DFT results

When Al3Sc (L12, Cu3Au structure type), Σ5 (210)[001] symmetric tilt GB, Mn on Sc site (energetically preferred site, 1.12 nm² of boundary area per solute atom) is calculated with r²SCAN, the shortest Mn-Al distance from the solute is 2.67 Å, the Hirshfeld magnetic moment of the Mn solute is 3.39 μB and the Voronoi volume of the Mn solute is 16.4 Å³.